First-principles data

Formula	Space group	Method	Orbital moment μ$_{L}$ of Mn for spins parallel to [1 0 0.21] [Bohr magnetons]	Orbital moment μ$_{L}$ of Ru for spins parallel to [1 0 0.21] [Bohr magnetons]	Mn orbital magnetic moment (spin quantization axis along b) [Bohr magnetons]	Ru orbital magnetic moment (spin quantization axis along b) [Bohr magnetons]
YMnRuP$_{2}$	I$\bar{4}$m2	r²SCAN + SOC	0.023	-0.002	0.030	-0.001